DFT results

Q: What does PBEsol+SOC give for Rb2NaCe3S6 (C2/m)?
A: The largest spin moment on one atom is 0.867 μB, the largest orbital moment on one atom, in size is 0.694 μB and the energy of mixing from RbCeS2 and NaCeS2 in the R-3m structure is 24.62 meV/atom.

Task: estimate the PBEsol result for Ba4Se3Te (I4/mmm) (+0.5% uniaxial strain along [110]).
Answer: static permittivity 15

Q: What does r2SCAN give for SnMnIn (P4/nmm, #129)?
A: The density is 7.200 g/cm³, the mean distance to the nearest neighbour is 2.870 Å, the lattice constant a is 4.519 Å, the lattice constant c is 6.516 Å and the mean distance from the In site to its 9 nearest neighbours is 3.047 Å.

Q: What does PBEsol give for Ni5Pt (Cmmm, #65)?
A: The lowest optical phonon at the zone centre (negative if imaginary) is 145.0 cm⁻¹.

Task: estimate the r2SCAN result for Ba2MgPd (R3m).
Answer: volume 41 Å³ per atom

Q: What does HSE06 give for Tl12Mn (Im-3, #204)?
A: The density of states within about 0.4 eV of the Fermi level is 0.464 states/eV per atom, the spin polarisation near the Fermi level is -5.53 % and the largest spin moment on one atom is 4.855 μB.

Task: estimate the r2SCAN+rVV10 result for NiSe6IBr (P1, #1).
Answer: energy of formation -0.2 eV per atom

Task: estimate the WC result for In2Cu3 (C2/m, #12).
Answer: density of states within about 0.2 eV of the Fermi level 0.297 states/eV per atom